Computed values

1. bilayer of a-HfO2 on top of a-In2O3, O atom (bonded to 1 O at 1.45 Å, 1 Hf at 2.11 Å and 1 In at 2.17 Å; 4.5 Å from the defect's centre; 0.2 Å into the amorphous In2O3 from the interface) at Al on In's site with added H (charge +3; 4.1 Å into the amorphous In2O3 from the interface) in a stack: HSE06 ΔSCF (remark: atoms' shifts narrowly missed their lab check; one small model of the interface; includes a wider rearrangement of the stack) ΔBE(O 1s) vs. the interior mean of defect-free amorphous In2O3 2.93 eV